First-principles data

r2SCAN run on Ba2Mg3Zn4 (space group Cmce) finished: interband ε2 (3 eV) = 8.7, interband ε2 (5 eV) = 2.6
r2SCAN run on Al2Cu2IrNiTi2 (space group P-4m2, #115) finished: interband ε2 (3 eV) = 14, interband ε2 (5 eV) = 11
r2SCAN run on NbNiPd (space group Pmmn, #59) finished: interband ε2 (3 eV) = 26, interband ε2 (5 eV) = 10
r2SCAN run on AlFe3Ni4 (space group I4/mmm, #139) finished: interband ε2 (3 eV) = 13, interband ε2 (5 eV) = 5.9
r2SCAN run on GaHfPt4Zn2 (space group P4/mmm, #123) finished: interband ε2 (3 eV) = 13, interband ε2 (5 eV) = 8.3
r2SCAN run on Al3Ge2Sr3 (space group Cmcm, #63) finished: interband ε2 (0.5 eV) = 11, interband ε2 (0.75 eV) = 19, interband ε2 (1 eV) = 20, interband ε2 (1.25 eV) = 18, interband ε2 (1.5 eV) = 15, interband ε2 (2 eV) = 15
r2SCAN run on Ca2Zn3InGa4 (space group P-4m2) finished: interband ε2 (0.5 eV) = 25, interband ε2 (0.75 eV) = 22, interband ε2 (1 eV) = 18, interband ε2 (1.25 eV) = 16, interband ε2 (1.5 eV) = 23, interband ε2 (2 eV) = 23
r2SCAN run on half-Heusler BiErPt finished: interband ε2 (0.5 eV) = 13, interband ε2 (0.75 eV) = 11, interband ε2 (1 eV) = 10, interband ε2 (1.25 eV) = 11, interband ε2 (1.5 eV) = 11, interband ε2 (2 eV) = 19
r2SCAN run on Au2Ga2MgZr (space group P-6m2, #187) finished: interband ε2 (3 eV) = 17, interband ε2 (5 eV) = 8.9
r2SCAN+rVV10 run on Ac2GeTe (space group R-3m, #166) finished: interband ε2 (3 eV) = 8.7, interband ε2 (5 eV) = 10
r2SCAN run on Ag5Al3 (space group Fmm2, #42) finished: interband ε2 (3 eV) = 7.7, interband ε2 (5 eV) = 3.6
r2SCAN run on NbSi6V2 (space group C222, #21) finished: interband ε2 (0.5 eV) = 27, interband ε2 (0.75 eV) = 16, interband ε2 (1 eV) = 14, interband ε2 (1.25 eV) = 14, interband ε2 (1.5 eV) = 20, interband ε2 (2 eV) = 23
r2SCAN run on AuLa2Mg4Pt (space group Amm2, #38) finished: interband ε2 (3 eV) = 8.1, interband ε2 (5 eV) = 5.6
r2SCAN run on GdPt2Sn (space group P63/mmc, #194) finished: interband ε2 (0.5 eV) = 37, interband ε2 (0.75 eV) = 27, interband ε2 (1 eV) = 36, interband ε2 (1.25 eV) = 21, interband ε2 (1.5 eV) = 15, interband ε2 (2 eV) = 9.5
r2SCAN run on CoCuPd (space group P4/nmm, #129) finished: interband ε2 (0.5 eV) = 58, interband ε2 (0.75 eV) = 49, interband ε2 (1 eV) = 45, interband ε2 (1.25 eV) = 41, interband ε2 (1.5 eV) = 31, interband ε2 (2 eV) = 16
r2SCAN run on Ga2HfMgRh2 (space group P-3m1, #164) finished: interband ε2 (0.5 eV) = 82, interband ε2 (0.75 eV) = 33, interband ε2 (1 eV) = 26, interband ε2 (1.25 eV) = 21, interband ε2 (1.5 eV) = 17, interband ε2 (2 eV) = 15